Calculated properties

hexagonal CaRh2Si (P63/mmc) by r2SCAN => E_f -0.86 eV atom⁻¹
hexagonal Sc3Zr2Sb3 (P63/mcm), (10-10) slab by RPBE => Ead of O using RPBE -3.16 eV
monoclinic TlSbP2S6 (P21) by r2SCAN+rVV10 => net magnetic moment μ 0.00 Bohr magnetons per atom
ScRuH3 (Pm-3m) by r2SCAN+rVV10 => mass density 5.77 g/cm³, energy of cohesion 4.01 eV atom⁻¹, density of states at the Fermi level 0.423 per eV per atom
monoclinic La5Al2 (C2/c), (100) slab by r2SCAN => surface energy per unit area 0.87 J m⁻²
hexagonal TiCrC2 (P63/mmc) by r2SCAN => bulk modulus B 258 GPa
monoclinic Bi7Ge8NbTe20 (Cm) by r2SCAN+rVV10 => volume per atom 30.9 Å3/atom
Ag2ZnSnTeSe3 (Cm) by HSE06 => calculated band gap 0.48 eV
orthorhombic Hf24CrGe15 (Imm2) by r2SCAN => bulk modulus B 140 GPa
cubic Mg6TiO8 (Fm-3m), neutral oxygen vacancy by r2SCAN with the RPA's correction => O vacancy formation energy with RPA correction 7.00 eV
tetragonal holmium pyrogermanate by r2SCAN => volume per atom 12.9 Å3/atom
monoclinic K3Ca2TaO6 (C2/m) by r2SCAN+U, scaled to measurement => r2SCAN+U-derived photon energy of Mn(II) emission 1.91 eV